formula	space group	system	method	remark	smallest-magnitude principal value of the ¹⁷⁷Hf hyperfine tensor [MHz]	principal component of A(¹⁷⁷Hf) with the second-largest magnitude [MHz]	principal component of A(¹⁷⁷Hf) with the largest absolute value [MHz]
o-hafnium dioxide	Pca21	Y_Hf-Y_Hf associate, charge -1, spin 1/2, about C1 symmetry, nucleus: Hf with 7 O at 2.05 to 2.21 Å, 2.15 Å from the atom with the most spin	HSE06	this charge is never the stable one; the electron may be partly the host's own; the isotropic part lacks core polarization	-19.4	-20.9	-22.1